Computed values

Compound & Space group & System & Method & Result \\
\hline
HfNb₃O₈ & No. 65 & -0.8% [100] uniaxial strain & DFT-PBEsol & a-axis length 6.771 Å; unit-cell edge length b 6.887 Å; c 6.086 Å; calculated density 6.848 g/cc; average nearest-neighbor distance 2.031 Å; smallest first-neighbour distance of niobium 2.013 Å \\
ReMoS₂Te₂ & No. 156 & (0001)-plane biaxial strain: +2% & PBE+D3(BJ) & a-axis length 3.343 Å; c 12.66 Å; calculated density 8.154 g/cc; average nearest-neighbor distance 2.511 Å; smallest first-neighbour distance of molybdenum 2.424 Å; longest Mo bond length in the first coordination shell 2.713 Å \\
Ga₃AsSb₂ & No. 119 & - & DFT-PBEsol & a-axis length 4.227 Å; c 17.84 Å; calculated density 5.499 g/cc; average nearest-neighbor distance 2.565 Å; smallest first-neighbour distance of gallium 2.508 Å; longest Ga bond length in the first coordination shell 2.624 Å \\
Ru3Pt & Imm2 & - & DFT-r2SCAN & a-axis length 2.729 Å; unit-cell edge length b 8.669 Å; c 4.726 Å; calculated density 14.80 g/cc; average nearest-neighbor distance 2.655 Å; smallest first-neighbour distance of ruthenium 2.652 Å \\
InGaAl2O6 & Cm & -1.5% biaxial strain in the (010) plane & DFT-PBEsol & a-axis length 12.14 Å; unit-cell edge length b 3.099 Å; c 5.805 Å; calculated density 5.229 g/cc; average nearest-neighbor distance 1.838 Å; smallest first-neighbour distance of aluminum 1.758 Å \\
Sn3Sb4 & P63/m & at 3 GPa & DFT-PBEsol & a-axis length 8.721 Å; c 5.344 Å; calculated density 7.956 g/cc; average nearest-neighbor distance 3.223 Å; shortest interatomic distance involving Sn 3.221 Å \\
Ca₅Ni₉P₇ & No. 174 & - & DFT-PBE & a-axis length 9.958 Å; c 3.788 Å \\
Ta₂MoC₃ & No. 12 & +0.75% [001] uniaxial strain & DFT-r2SCAN & a-axis length 13.67 Å; unit-cell edge length b 3.132 Å; c 6.310 Å; calculated density 12.47 g/cc; average nearest-neighbor distance 2.196 Å; smallest first-neighbour distance of tantalum 2.182 Å \\